Compound	Symmetry	Case	Theory	ε⊥ (normal to the (001) plane) [%]
ordered Sc0.25Ga0.5Al0.25N	P-42m, #111	under biaxial strain of -0.5% in the (001) plane	GGA-PBEsol	0.625
Ba4BiSb	I4mm	-2.4% biaxial strain in the (001) plane	GGA-PBE	1.147